DFT results

r²SCAN+rVV10 predicts that Tl2SnI4 (space group Cmmm) has an energy separation between the two highest valence bands of 0.73 eV. r²SCAN predicts that CaHf(SO4)3 (space group R3c) has an energy separation between the two highest valence bands of 0.00 eV. r²SCAN predicts that monoclinic LiBH2 (space group Cm, #8) has an energy separation between the two highest valence bands of 1.02 eV. r²SCAN predicts that Rb3BaZn2F9 (space group P-3m1) has an energy separation between the two highest valence bands of 0.00 eV.